According to LAK, ordered Ga0.75Al0.25Bi (R3m) has a DOS near EF (about ±0.2 eV) of 0.035 states/eV per atom.
According to rev-vdW-DF2, C3Ge2 (R3m) (at the lattice parameters of Si2C3) has a DOS near EF (about ±0.2 eV) of 0.129 states/eV per atom.
According to DFT (r2SCAN), PW (P63mc) has a DOS near EF (about ±0.2 eV) of 0.611 states/eV per atom and a mean Fermi velocity ⟨vF⟩ of 4.627 10⁵ m/s.
At the DFT-PBE level, C2TaW (P3m1) (-3.6% axial strain along [1-100] at fixed cross-section) shows a DOS near EF (about ±0.2 eV) of 0.592 states/eV per atom, a mean Fermi velocity ⟨vF⟩ of 3.551 10⁵ m/s and a uniaxial normal stress (compression negative) of -10.03 GPa.
At the DFT-PBEsol level, a freestanding sheet of MoReS2Se2 shows a DOS near EF (about ±0.2 eV) of 0.448 states/eV per atom.
According to DFT (r2SCAN), simple cubic Sb (external pressure of 6 GPa) has a DOS near EF (about ±0.2 eV) of 0.428 states/eV per atom and a mean Fermi velocity ⟨vF⟩ of 16.68 10⁵ m/s.
At the DFT-PBE level, NiPd (R-3m) (at the lattice parameters of NiCu) shows a DOS near EF (about ±0.2 eV) of 2.210 states/eV per atom, a mean Fermi velocity ⟨vF⟩ of 2.564 10⁵ m/s and a maximum local spin moment of 0.000 μB.
According to DFT (LDA), BeCSnTe (I212121) (remark: doubtful) has a DOS near EF (about ±0.2 eV) of 0.147 states/eV per atom.